| Compound | Symmetry | Case | Functional | Remark | Largest spin moment on one atom [μB] |
|---|---|---|---|---|---|
| triclinic NaNiAsO4 | P-1, No. 2 | - | LDA | - | 1.543 |
| wolframite nickel tungsten oxide | - | (110)-oriented surface, 3.5 Å film | r2SCAN | not the ground state; doubtful: this method may have relaxed the cell to another structure than the given one | 1.582 |
| monoclinic Sc2V2O7 | C2/m, No. 12 | - | PBEsol | - | 0.770 |
| Fr5AuBr4 | Fmmm | Se substituting for Br (site 2 of 2), 1 in 12 | HSE06 | doubtful: two programs disagree under PBEsol | 0.883 |
| monoclinic TiCl3 (titanous chloride) | C2/c, No. 15 | - | r2SCAN | - | 0.826 |
| hexagonal BaMnCO3F2 | P6_3/m, No. 176 | - | r²SCAN+rVV10 | - | 4.302 |
| monoclinic MgMnF4 | C2/c, No. 15 | - | r²SCAN+rVV10 | - | 4.442 |
| trigonal NaTl2CrCl6 | P-3m1, No. 164 | (10-10)-oriented surface, 11.9 Å film | r2SCAN | - | 2.808 |